DFT results

bare Mo(110), reaction [C6H13S]* + MoCl5 → Cl* + [C6H13S]MoCl4* at a full inhibitor layer of hexanethiol (bound by HexSH → C6H13S* + ½ H2; 5.9 per nm²), less one molecule per cell,, 1.54 nm² cell, gas at 10 Pa; transition-state theory on optB88-vdW//r2SCAN+rVV10 (remark: not checked against measurements; from a constrained structure, not a true saddle; the adsorbed precursor is ionized, so this holds only at about one per cell; the reference layer relaxed to a lower form; the top may be a constrained point on the way into the layer; with estimated vibrations); lg(k/s⁻¹) for the reaction starting from the adsorbed state, 400 °C 4.1
non-crystalline Ta2O5 with 4.7 surface OH groups per square nanometer, reaction MoCp2H2 → MoH(C5H5)2* + H* (MoCp2H2 = bis(cyclopentadienyl)dihydridomolybdenum), in-plane cell area 1.27 nm², pressure of the gas 10 Pa; transition-state theory on optB88-vdW//r2SCAN+rVV10 (remark: r2SCAN+rVV10 missed its lab check on sticking probabilities; one patch of a glass that a learned potential made; the slab has a lower form; with estimated vibrations); lg(k/s⁻¹) for the reaction starting from the adsorbed state, 250 °C -3.3
alpha-cristobalite SiO2(101) with 4.9 surface NH2 sites/nm², reaction N-H* + Hf(MeCp)2Me(OMe) → N-Hf(MeCp)2(OMe)* + CH4 (Hf(MeCp)2Me(OMe) = methoxo(methyl)bis(methylcyclopentadienyl)hafnium), in-plane cell area 1.63 nm², pressure of the gas 10 Pa; transition-state theory on HSE06-D3(BJ)//r2SCAN+rVV10 (remark: r2SCAN+rVV10 missed its lab check on sticking probabilities; the slab has a lower form; the surface is metastable, as it has a lower form; with estimated vibrations); lg(k/s⁻¹) for the reaction starting from the adsorbed state, 250 °C -2.5
bare Cu(111) surface, reaction [C12H28NSi]* + HfCl4 → Cl* + [C12H28NSi]HfCl3* at a full inhibitor layer of (dimethylamino)dimethyl(octyl)silane (bound by SiMe2(nOct)(NMe2) → SiC12H28N* + ½ H2; 1.3 per nm²), in-plane cell area 1.48 nm², pressure of the gas 10 Pa; transition-state theory on rev-vdW-DF2//r2SCAN+rVV10 (remark: not checked against measurements; with estimated vibrations); lg(k/s⁻¹) for the reaction starting from the adsorbed state, 250 °C 1.6
(NH2 + H)/Si(100)-(2×1) (1 NH2 and 1 H per dimer, all NH2 on the same side of the row), reaction N-H* + Hf(MeCp)2Me(OMe) → N-Hf(MeCp)2Me* + MeOH (Hf(MeCp)2Me(OMe) = methoxo(methyl)bis(methylcyclopentadienyl)hafnium), in-plane cell area 1.18 nm², pressure of the gas 10 Pa; transition-state theory on HSE06-D3(BJ)//r2SCAN+rVV10 (remark: r2SCAN+rVV10 missed its lab check on sticking probabilities; a lower path may exist; crowded by its periodic images; with estimated vibrations); lg(k/s⁻¹) for the reaction starting from the adsorbed state, 250 °C 1.5
pristine (100) surface of TiN, reaction [CH3O]* + Ru(PhEt)(Et-chd) → [CH3O]Ru(PhEt)* + Et-chd (Ru(PhEt)(Et-chd) = (1-ethyl-1,4-cyclohexadiene)(ethylbenzene)ruthenium) at a full inhibitor layer of trimethoxy(propyl)silane (bound by Si(nPr)(OMe)3 → SiC5H13O2* + CH3O*; 1.7 per nm²), less one molecule per cell,, in-plane cell area 1.78 nm², pressure of the gas 10 Pa; transition-state theory on optB88-vdW//r2SCAN+rVV10 (remark: not checked against measurements; a spectator ligand has slipped on or left its metal; from a constrained structure, not a true saddle; with estimated vibrations); lg(k/s⁻¹) for the reaction starting from the adsorbed state, 250 °C -13.2
bare Ru(0001) surface, reaction [C5H7O2]* + Ru(tmm)(CO)3 → [C5H7O2]Ru(tmm)(CO)2* + CO (Ru(tmm)(CO)3 = tricarbonyl(trimethylenemethane)ruthenium) at a full inhibitor layer of acetylacetone (enol) (bound by Hacac → C5H7O2* + ½ H2; 2.5 per nm²), less one molecule per cell,, in-plane cell area 1.57 nm², pressure of the gas 10 Pa; transition-state theory on rev-vdW-DF2//r2SCAN+rVV10 (remark: not checked against measurements; a higher saddle may lie on the way; from a constrained structure, not a true saddle; the top may be a constrained point on the way into the layer; with estimated vibrations); lg(k/s⁻¹) for the reaction starting from the adsorbed state, 250 °C 7.6
non-crystalline HfO2 with 6.7 surface OH groups per square nanometer, reaction O-H* + HfCpCl3 → O-HfCl3* + CpH (HfCpCl3 = trichloro(cyclopentadienyl)hafnium) at a full inhibitor layer of aniline (bound by aniline + OH* → C6H6N* + H2O; 4.2 per nm²), in-plane cell area 1.19 nm², pressure of the gas 10 Pa; transition-state theory on optB88-vdW//r2SCAN+rVV10 (remark: not checked against measurements; a surface atom is drawn up, over an unknown barrier; from a constrained structure, not a true saddle; one patch of a glass that a learned potential made; the inhibitors move aside, over an unknown barrier; with estimated vibrations); lg(k/s⁻¹) for the reaction starting from the adsorbed state, 250 °C -22.0
hydroxylated hexagonal La2O3(0001) (10.0 OH/nm²), reaction O-H* + Hf(NMe2)4 → O-Hf(NMe2)3* + HNMe2 (Hf(NMe2)4 = tetrakis(dimethylamido)hafnium) at a full inhibitor layer of butanethiol (bound by BuSH + OH* → C4H9S* + H2O; 5.8 per nm²), less one molecule per cell,, in-plane cell area 1.20 nm², pressure of the gas 10 Pa; transition-state theory on HSE06-D3(BJ)//r2SCAN+rVV10 (remark: not checked against measurements; from a constrained structure, not a true saddle; the slab has a lower form; the surface has many forms, and lower ones may exist; with estimated vibrations); lg(k/s⁻¹) for the reaction starting from the adsorbed state, 250 °C -39.5
bare W(110) surface, reaction [C2H5O]* + MoF6 → F* + [C2H5O]MoF5 at a full inhibitor layer of ethanol (bound by EtOH → C2H5O* + ½ H2; 6.7 per nm²), in-plane cell area 1.48 nm², pressure of the gas 10 Pa; transition-state theory on rev-vdW-DF2//r2SCAN+rVV10 (remark: not checked against measurements; from a constrained structure, not a true saddle; the adsorbed precursor is ionized, so this holds only at about one per cell; the top may be a constrained point on the way into the layer; with estimated vibrations); lg(k/s⁻¹) for the reaction starting from the adsorbed state, 400 °C -0.4
clean c-TaN(100), distorted, reaction [C5H4N]* + MoO2Cl2 → Cl* + [C5H4N]MoO2Cl* at a full inhibitor layer of pyridine (bound by pyridine → C5H4N* + ½ H2; 5.2 per nm²), in-plane cell area 1.54 nm², pressure of the gas 10 Pa; transition-state theory on rev-vdW-DF2//r2SCAN+rVV10 (remark: not checked against measurements; a higher saddle may lie on the way; from a constrained structure, not a true saddle; its electronic state is in doubt; the adsorbed precursor is ionized, so this holds only at about one per cell; the ideal slab's distortion is peculiar to this cell; the reference layer relaxed to a lower form; the top is only an upper limit; the top may be a constrained point on the way into the layer; with estimated vibrations); lg(k/s⁻¹) for the reaction starting from the adsorbed state, 400 °C -17.3
amorphous Al2O3 with 7.2 F per nm², reaction [C5H15NSi]* + HfCl4 → [C5H15NSi]·HfCl4 at a full inhibitor layer of (dimethylamino)trimethylsilane (bound by SiMe3(NMe2) → SiMe3(NMe2)*; 0.9 per nm²), 1.11 nm² cell, gas at 10 Pa; transition-state theory on rev-vdW-DF2//r2SCAN+rVV10 (remark: not checked against measurements; one patch of a glass that a learned potential made; the slab has a lower form; with estimated vibrations); lg(k/s⁻¹) for the reaction starting from the adsorbed state, 250 °C -9.4